{"formula": "CaPb2SnTeS3", "sg": "No. 6", "xc": "GGA-PBEsol", "remark": "doubtful: the gap is so narrow that the bands may be inverted", "average electron effective mass [m0]": 0.24}
{"formula": "AgCuF6", "sg": "No. 148", "xc": "r²SCAN", "remark": "doubtful", "average electron effective mass [m0]": 2.14}
{"formula": "ordered AgCl0.5I0.5", "sg": "No. 122", "xc": "GFN1-xTB (tight binding)", "average electron effective mass [m0]": 0.59}
{"formula": "HfSeHBr", "sg": "No. 160", "xc": "r²SCAN+D3(BJ)", "average electron effective mass [m0]": 0.65}
{"formula": "Al3Ga5C6", "sg": "Pm", "xc": "LAK", "average electron effective mass [m0]": 0.26}
{"formula": "Al2Ga3Sb3Se3", "sg": "No. 25", "xc": "r²SCAN", "average electron effective mass [m0]": 0.18}
{"formula": "CsMgTlTe2", "sg": "No. 12", "xc": "r²SCAN", "average electron effective mass [m0]": 0.62}
{"formula": "BeZnTe2", "sg": "No. 33", "xc": "GGA-PBEsol", "remark": "doubtful", "average electron effective mass [m0]": 0.29}
{"formula": "ZnGePAs", "sg": "No. 9", "xc": "LDA", "average electron effective mass [m0]": 0.05}
{"formula": "ordered K0.75Rb0.25Cl2F", "sg": "No. 139", "xc": "HSE", "average electron effective mass [m0]": 0.62}
{"formula": "ScSbTe3", "sg": "No. 62", "xc": "WC", "average electron effective mass [m0]": 0.50}
{"formula": "SrBeSbH", "sg": "No. 156", "xc": "GGA-PBEsol", "average electron effective mass [m0]": 0.56}
{"formula": "Fr2PdH6", "sg": "No. 225", "xc": "HISS+SOC", "average electron effective mass [m0]": 1.02}
{"formula": "NaNbRhIn", "sg": "No. 216", "xc": "BLYP", "remark": "doubtful", "average electron effective mass [m0]": 0.14}
{"formula": "GaAlS3", "sg": "No. 36", "case": "sheet, 1 monolayer", "xc": "PBEsol+D3", "average electron effective mass [m0]": 0.32}
{"formula": "Zn4SSe2Te", "sg": "R3m", "xc": "r²SCAN+D3(BJ)", "average electron effective mass [m0]": 0.14}
{"formula": "γ-Si3N4", "sg": "Fd-3m", "xc": "GLLB-SC", "average electron effective mass [m0]": 0.41, "expt.": "Si3N4 (amorphous): electron mass = 0.5 m_e (film, approximate value)"}
{"formula": "MgBrAt", "sg": "C2/m", "case": "sheet, 1 layer", "xc": "HSE06+D3", "average electron effective mass [m0]": 0.26}
{"formula": "Cu2AgTaSSe3", "sg": "No. 8", "xc": "mBJ", "average electron effective mass [m0]": 1.23}
{"formula": "W2S3Te", "sg": "P2/m", "xc": "HSE06+D3", "average electron effective mass [m0]": 0.52}
{"formula": "ordered Ga0.4Al0.6N", "sg": "No. 44", "xc": "r²SCAN", "average electron effective mass [m0]": 0.27}
{"formula": "Ba4Mg4Bi2SbAsH4", "sg": "No. 6", "xc": "MS-PBEl", "remark": "doubtful", "average electron effective mass [m0]": 0.47}
{"formula": "Cs3RbC4O4", "sg": "Amm2", "xc": "r²SCAN", "average electron effective mass [m0]": 0.57}
{"formula": "Te2Se", "sg": "No. 186", "case": "sheet, 1 monolayer", "xc": "TASK", "average electron effective mass [m0]": 0.14}